DFT results

gas-phase oxidative addition Ir(EtCp) + SiH2Cl2 → Ir(SiH2Cl)(EtCp)Cl by ωB97X-D3(BJ) -> partial charge on the product's iridium atom (Hirshfeld scheme) 0.11 e
gas-phase oxidative addition Ir(C2H4)Cp + NH3 → IrH(C2H4)(NH2)Cp by ωB97X-D3(BJ) -> partial charge on the product's iridium atom (Hirshfeld scheme) 0.21 e